DFT results

| Formula | Symmetry | Method | Remark | ΔE_f [eV/atom] |
|---|---|---|---|---|
| hexagonal Zr4SnPN2 | P-6m2, #187 | DFT-HSE06 | - | -1.41 |
| monoclinic Au2HgSiS3Se | Cm, #8 | MACE-MPA-0 (machine-learned potential) | - | -0.22 |
| hexagonal Ti6InSi | P-6m2, #187 | DFT-r2SCAN | - | -0.31 |
| orthorhombic La4SeS3F4 | Fmm2, #42 | vdW-DF2 | - | -3.33 |
| tetragonal Li2InAlSe4 | I-4, #82 | PET-MAD-S 1.6 (machine-learned potential) | - | -1.16 |
| monoclinic Pt6Cd3Ag | Pm, #6 | DFT-HSE06 | - | -0.21 |
| monoclinic ordered K0.5Li0.5F | C2/m, #12 | PBEsol+D3(BJ) | - | -2.96 |
| tetragonal YOsGe3 | I4mm, #107 | DFT-HSE06 | - | -0.47 |
| Mg3Hg2Te5 | R3m | DFT-HSE06 | - | -0.73 |
| TaPd | P4/nmm | DFT-HSE06 | doubtful: it includes the strain energy of another functional's geometry | -0.49 |
| rhombohedral In2Al5As4Bi3 | R3m, #160 | SCAN+rVV10 | doubtful: it includes the strain energy of another functional's geometry | -0.21 |
| rhombohedral NaNbSe3 | R-3, #148 | SOGGA11 | - | -0.78 |
| tetragonal Hf2Nb2In | I4/mmm, #139 | DFT-r2SCAN | - | -0.15 |
| hexagonal Ti2RhPtGa2 | P-6m2, #187 | OFR2 | doubtful: it includes the strain energy of another functional's geometry | -0.79 |
| Cs2AuH | R-3m | DFT-PBEsol | - | -0.15 |
| Ga2GeTe | I-42d | MS-PBEl | - | -0.17 |